HfZrO4 [Pc], La on Hf's site next to Y on Zr's site, polar orthorhombic phase, Hf and Zr in alternate (001) planes, charge -1, spin 1/2, about C1 symmetry, nucleus: O with 2 Hf at 2.13 to 2.20 Å, 1 Zr at 2.27 Å and 1 O at 2.28 Å, with the most spin | r2SCAN on HSE06 geometries (remark: this charge is never the stable one; the defect's images may have set the spin's place) | nuclear quadrupole coupling constant of ¹⁷O -7.42 MHz | atomic spin population (Voronoi partitioning) 0.504 electrons
baddeleyite-type hafnium dioxide, Lu-W pair (Lu$_{Hf}$–W$_{Hf}$), charge 0, spin 1/2, about C1 symmetry, nucleus: O with 1 W at 1.93 Å and 2 Hf at 2.15 to 2.17 Å, 1.93 Å from the atom with the most spin | DD-PBE0 on HSE06 geometries (remark: the sign means little, as η is near 1) | nuclear quadrupole coupling constant of ¹⁷O -2.54 MHz
theta-aluminium oxide [C2/m, monoclinic], Ga-vacancy pair (Ga$_{Al}$–V$_{O}$), charge +1, spin 1/2, on the Al site with 4 O at a mean 1.77 Å and the O site with 3 Al at a mean 1.83 Å, about Cs symmetry, nucleus: O with 4 Al at 1.85 to 2.00 Å, 4.05 Å from the atom with the most spin | PBEsol on HSE06 geometries (remark: this charge is never the stable one; the sign means little, as η is near 1) | nuclear quadrupole coupling constant of ¹⁷O -1.76 MHz
cubic Y2O3 [Ia-3], Hf on Y's site next to N on O's site, charge +1, spin 1/2, on the Y site with 6 O at a mean 2.28 Å, about C1 symmetry, nucleus: O with 1 Hf at 2.11 Å and 3 Y at 2.36 to 2.38 Å, 2.77 Å from the atom with the most spin | r2SCAN on HSE06 geometries | nuclear quadrupole coupling constant of ¹⁷O 1.09 MHz | atomic spin population (Voronoi partitioning) 0.056 electrons
antiferrodistortive strontium titanium oxide, Ir dopant on a Ti site, charge +2, spin 3/2, about C1 symmetry, nucleus: O with 1 Ir at 1.92 Å, 1 Ti at 2.06 Å and 2 Sr at 2.69 to 2.72 Å, 1.92 Å from the atom with the most spin | r2SCAN on HSE06 geometries (remark: some of the distortion may be the host's own) | nuclear quadrupole coupling constant of ¹⁷O -4.99 MHz | atomic spin population (Voronoi partitioning) 0.188 electrons
argutite (germanium oxide), Cd dopant on a Ge site, charge -1, spin 1/2, about D2h symmetry, nucleus: O with 2 Ge at 1.79 Å and 1 Cd at 2.11 Å, 2.11 Å from the atom with the most spin, mean of 2 alike | HSE (remark: the sign means little, as η is near 1) | nuclear quadrupole coupling constant of ¹⁷O 6.64 MHz | EFG asymmetry parameter η 0.91
wurtzite zinc monoxide [P6$_{3}$mc, hexagonal], Bi dopant on a Zn site, charge +2, spin 1/2, about C3v symmetry, nucleus: O with 3 Zn at 2.05 to 2.08 Å and 1 Bi at 2.10 Å, with the most spin, mean of 3 alike | r2SCAN on HSE06 geometries | nuclear quadrupole coupling constant of ¹⁷O -4.05 MHz | atomic spin population (Voronoi partitioning) 0.175 electrons
tetragonal HfSiO$_{4}$ (hafnium(IV) silicate) [I4$_{1}$/amd, tetragonal], N-P pair (N$_{O}$–P$_{Si}$), charge +1, spin 1/2, about Cs symmetry, nucleus: O with 1 P at 1.54 Å and 2 Hf at 2.18 to 2.42 Å, 2.42 Å from the atom with the most spin | r2SCAN on HSE06 geometries | nuclear quadrupole coupling constant of ¹⁷O -5.21 MHz | atomic spin population (Voronoi partitioning) 0.021 electrons
rutile titanium(IV) oxide, Al-H pair (Al$_{Ti}$–H$_{i}$), charge -1, spin 1/2, about C1 symmetry, nucleus: O with 3 Ti at 1.87 to 2.03 Å, 2.03 Å from the atom with the most spin, the lower in isotropic coupling's size of 2 such | DD-PBE0 on HSE06 geometries (remark: the sign means little, as η is near 1) | nuclear quadrupole coupling constant of ¹⁷O 1.25 MHz
monoclinic zirconium oxide, Ga-Hf pair (Ga$_{Zr}$–Hf$_{Zr}$), charge 0, spin 1/2, about C1 symmetry, nucleus: O with 3 Zr at 2.05 to 2.21 Å, 2.72 Å from the atom with the most spin | r2SCAN on HSE06 geometries (remark: a lower, rearranged state exists; the sign means little, as η is near 1) | nuclear quadrupole coupling constant of ¹⁷O -1.38 MHz
hexagonal La2O3 [P-3m1], Hf on La's site next to a vacancy of O, charge -3, spin 1, on the O site with 4 La at a mean 2.39 Å, about Cs symmetry, nucleus: O with 4 La at 2.35 to 2.48 Å, 5.91 Å from the atom with the most spin | r2SCAN on HSE06 geometries (remark: the ground state is unsure) | nuclear quadrupole coupling constant of ¹⁷O -0.64 MHz | atomic spin population (Voronoi partitioning) 0.005 electrons
quartz (silicon(IV) oxide) [P3$_{2}$21, trigonal], S-H pair (S$_{O}$–H$_{i}$), charge 0, spin 1/2, about C1 symmetry, nucleus: O with 2 Si at 1.61 Å, 2.57 Å from the atom with the most spin | r2SCAN on HSE06 geometries (remark: this charge is never the stable one) | nuclear quadrupole coupling constant of ¹⁷O -5.31 MHz | atomic spin population (Voronoi partitioning) 0.018 electrons
sinoite (disilicon dinitride oxide), Cr dopant on a Si site, charge -1, spin 3/2, about C1 symmetry, nucleus: O with 1 Si at 1.59 Å and 1 Cr at 1.84 Å, 1.84 Å from the atom with the most spin | r2SCAN on HSE06 geometries | nuclear quadrupole coupling constant of ¹⁷O -2.75 MHz | atomic spin population (Voronoi partitioning) 0.069 electrons
4H-SiC [P63mc], Mg on Si's site next to interstitial O, 4H polytype, charge +1, spin 1/2, on the quasi-cubic site of Si, about C1 symmetry, nucleus: O with 1 C at 1.31 Å, 1 Si at 1.70 Å and 1 Mg at 1.99 Å, part of the defect, 2.96 Å from the atom with the most spin | HSE | nuclear quadrupole coupling constant of ¹⁷O 9.58 MHz | EFG asymmetry parameter η 0.44 | atomic spin population (Voronoi partitioning) 0.001 electrons | atomic p spin population ρ$_{p}$ (PAW sphere) 0.001 electrons
h-BN [P63/mmc], O on N's site next to O on N's site, at the measured lattice, charge +1, spin 1/2, about Cs symmetry, nucleus: O with 3 B at 1.45 to 1.56 Å, part of the defect, 1.56 Å from the atom with the most spin, mean of 2 alike | r2SCAN on HSE06 geometries | nuclear quadrupole coupling constant of ¹⁷O 5.40 MHz | atomic spin population (Voronoi partitioning) 0.052 electrons